Task: estimate the transition-state theory on r2SCAN+rVV10 (no better than guessing on published processes) result for the initial uptake of (cyclopentadienyl)tris(dimethylamido)hafnium with no inhibitor on Cu with native oxide, represented by Cu$_{2}$O(100) bearing 5.6 bridging OH/nm², compared to a-SiO$_{2}$ bearing 4.1 OH/nm² (at 10 Pa precursor) (remark: this method missed its lab check on sticking probabilities; first steps on ideal surfaces, not a film's selectivity; one patch of a glass that a learned potential made; the slab has a lower form; this approach missed its lab check on selectivity).
Answer: log10 of the uptake rate on oxidised Cu over that on SiO$_{2}$ at 150 °C 0.0, log10 of the uptake rate on oxidised Cu over that on SiO$_{2}$ at 250 °C 0.0 and log10 of the uptake rate on oxidised Cu over that on SiO$_{2}$ at 350 °C -0.1